DFT results

gaseous ScF3⁺, doublet, cation of: scandium trifluoride
functional: ωB97X-D3(BJ)
harmonic wavenumber (mode 1 of 6 in ascending order): 112 cm-1
harmonic wavenumber (mode 2 of 6 in ascending order): 130 cm-1
harmonic wavenumber (mode 3 of 6 in ascending order): 322 cm-1
harmonic wavenumber (mode 4 of 6 in ascending order): 372 cm-1
harmonic wavenumber (mode 5 of 6 in ascending order): 635 cm-1
harmonic wavenumber (mode 6 of 6 in ascending order): 818 cm-1

hydroxylated monoclinic ZrO2(-111), with 4.5 bridging OH per nm², ethanol adsorbed, 1.33 nm² cell
functional: r²SCAN+rVV10
remark: includes a rearrangement of the surface
change in the cell's dipole moment on adsorption (positive if its positive end points outward): 0.16 e Å
zero-point correction to the adsorption energy: 0.02 eV
harmonic entropy of adsorption (250 °C, 1 bar): -170 J/(mol K)

gaseous Ti(MeCp)F3, name: trifluoro(methylcyclopentadienyl)titanium
functional: binary-encounter-Bethe (BEB) theory on Hartree-Fock orbitals with an ωB97M-V threshold
remark: not checked against measurements; Hartree-Fock's electronic state may differ from DFT's
peak total electron-impact ionization cross section: 17.2 Å²
electron energy at the peak of the ionization cross section: 92 eV

the aqueous cleavage of the Si-O bond of Si(OH)3-OH by acetic acid, 3 further explicit waters, etchant at 1 mol/L, associative path
functional: ωB97M-V/C-PCM//B3LYP-D4
remark: this method missed its lab check; the change with temperature is unreliable
log10 of the Eyring rate per bond in s⁻¹ (80 °C, 1 mol/L of etchant): 1.1

rutile cell of 8 TiO2 formula units in which germanium replaces 1 of the titanium atoms, (001) epitaxial film at a biaxial misfit strain of 0%, C2/m phase
functional: r²SCAN+rVV10
remark: not checked against measurements
strain energy relative to the stress-free cell: 0.0 meV per formula unit
mean in-plane stress (positive if tensile): 0.0 GPa

GaN(0001), with NH2 on three in four of the top Ga atoms and NH3 on the rest, band of the N-H stretch of hydrogen-bonded NH3 bonded to Ga (the 2nd highest in wavenumber of 3 such; 3 modes per cell), 1.0 nm² cell
functional: PBEsol
remark: the slab has an unscreened polarization field
mean length of the stretching bonds: 1.053 Å

O at an interstitial site in amorphous In-Ga-Zn oxide (In:Ga:Zn = 1:2:1 at. ratio), at a site where it rests at charge 0 as a peroxide ion, with O bonded to Ga at 1.87 Å, Zn at 2.22 Å, and O bonded to Zn at 1.96 Å, In at 2.15 Å, Fermi level at the conduction band minimum, against ½O2
functional: HISS
remark: a learned potential made the glass; not checked against measurements, and a related check on crystals missed; one site in one model
formation energy (charge 0): 1.03 eV
formation energy (charge -2): -1.82 eV

reaction Si(SiH3)2(OH)-SiH3 + HF2⁻ (Si-Si cleavage, aqueous, Si cluster model), 3 additional explicit H₂O, etchant at 1 mol L⁻¹, associative reaction path
functional: ωB97M-V/C-PCM//B3LYP-D4
remark: this method missed its lab check; no saddle was found, so a constrained structure stands in for it
Gibbs energy of the second transition state relative to the separated reactants (Si-Si breaks, 25 °C): 73.1 kJ/mol